Computed values

compound	system	method	remark	infrared intensity (per cell, field normal to the surface) [km/mol]
otherwise H-terminated Si(001)-2×1	band of the symmetric Si-H stretch of SiH3 bonded to Ge (one mode per cell) at the reacting site after the step SiH3Cl(g) → SiH3* + Cl* (at neighbouring atoms of two dimers in one row (bare Ge and bare Ge)), in-plane cell area of 2.4 nm²	r²SCAN+rVV10	not checked against measurements; this method's intensities are noisy on Si and Ge, and weak ones by twofold or more; the product may have lower forms	18